Simulation summary

A surface Hf atom (bonded to 4 O and 2 F, and to O of the adsorbate; 1.0 Å below the adsorbate-free surface's top heavy atom) beside intact adsorbed EtOH on fluorinated monoclinic HfO2(001), with 7.6 bridging F per nm² (coverage 0.95 per nm²) was studied in PBEsol ΔSCF on r2SCAN+rVV10 geometries (remark: its lab check passed, but had no case like this; one of several forms of this termination; the surface is metastable, as it has a lower form; its calibration, in a metal, may not carry over; less sure for a transition metal in a compound), where its core-level Hf 4f7/2 binding energy (from the vacuum level of the adsorbate-free surface, calibrated to one measured line) equals 22.27 eV.